DFT results

[r2SCAN] GeSi9 (I-4) (remark: doubtful): electron effective mass m* = 0.26 m_0
[PBEsol] Heusler MnCo₂Si, (110)-plane biaxial strain: +3%: magnetic moment per atom = 1.25 μB per atom [expt.: unstrained MnCo2Si (full-Heusler, Fm-3m): saturation moment per atom 1.27 μB (bulk)]
[PBEsol] Ni₅Cu (P4/mmm): volume = 10.5 Å³ per atom
[PBEsol] RuCo₂Ni₂ (R-3m): compression modulus = 251 GPa
[vdW-DF2] Ga₅PAs₂Sb₂ (Imm2), at the lattice parameters of In₅PAs₂Sb₂: theoretical electronic band gap = 0.00 eV
[r2SCAN] Sn4SiGe3 (R3m): volume = 28.5 Å³ per atom
[MACE-MPA-0 (machine-learned potential)] Y₂ZnIn (P4/mmm), +2.4% [001] uniaxial strain, lateral dimensions fixed: energy relative to the unstrained structure = 3.299 meV per atom, uniaxial stress σ (positive in tension) = 1.730 GPa
[HLE16] BaHOBr (P6₃mc): average high-frequency dielectric constant = 2.469, directionally averaged long-wavelength refractive index = 1.571, optical anisotropy Δn (ne − no) = 0.017